When Cl|Si3|NC at +1.5% strain with 16×10¹² holes per cm² is calculated with VASP (PBE, rigid bands), the Stark contribution to the band-gap shift is -9 meV, the gate bias is -2.37 V and the gate-stack CET is 1.59 nm.

We ran HSE on ZnBeTe₂ (space group Pmn2₁, #31) and found that its calculated bandgap energy is 2.63 eV.

When 2H-SnS₂ is calculated with optB88-vdW, the magnetization M is 0.00 μB/atom.

When Rb₂LiYCl₆ (space group I4/m, #87) is calculated with r²SCAN+rVV10, the cell volume per atom is 26.9 Å^3/atom.

When Ti₂InB₂ (space group P6̄m2, #187) (face: (0 0 1)) is calculated with PET-OMat, on slabs that it relaxed and DFT didn't, the average surface energy of the equilibrium crystal shape from slabs relaxed only with a machine-learning potential is 1.71 J m-2, the A_hkl/A_total of the dominant {hkl} form in the Wulff construction (MLIP-only slab relaxation) is 32 %, the flatness of the Wulff polyhedron from surface slabs optimised solely by an ML potential is 1.5, the elongation ratio of the Wulff construction (ML-potential-relaxed slabs, no DFT relaxation) is 1, the ECS sphericity from surface slabs optimised with an ML potential alone is 0.92 and the percentage of {001} faces in the equilibrium morphology by area, from slabs optimized solely with a machine-learning force field is 32 %.

When MgTeO₄ (space group P2₁/c, #14) is calculated with r²SCAN+rVV10, the formation energy per atom is -1.84 eV per atom.

When LiPt (space group P6̄m2, #187) is calculated with r²SCAN, the formation energy per atom is -0.65 eV per atom.

We ran r²SCAN on DyNiZn (space group P6̄2m, #189) (remark: 4f moments left out) and found that its magnetization M is 0.00 μB/atom.

When Pt₂ZrSn (space group Fm3̄m, #225) is calculated with r²SCAN, the cell volume per atom is 18.3 Å^3/atom.

We ran QSGW on KRhS2 (space group R-3m) and found that its calculated bandgap energy is 2.32 eV.

We ran r²SCAN on a (311)-oriented surface of full-Heusler Fe₂TiSi (treated as non-magnetic) and found that its E_vac − EF is 3.68 eV.

We ran r²SCAN on CaHgO2 (space group R-3m) and found that its theoretical density is 6.56 g/cm3, its formation energy ΔEcp relative to the most competing phases is -110 meV/atom and its cohesion energy is 3.98 eV per atom.